First-principles data

clean (111) surface of rhodium, surface Rh atom (bonded to H and 9 Rh, and to Si of the adsorbate; 0.1 Å above the adsorbate-free surface's top heavy atom) beside reacted SiHCl3 (split into Cl2Si (on Rh), H (on Rh) and Cl (on Rh)), coverage 1.01 per nm²; PBEsol ΔSCF on r2SCAN+rVV10 geometries (remark: its lab check passed, but had no case like this; other products may be lower); Rh 3d5/2 binding energy (referenced to the Fermi level, calibrated to one measured line): 307.05 eV; Rh 3d5/2 relative binding energy (substrate line set to zero): -0.17 eV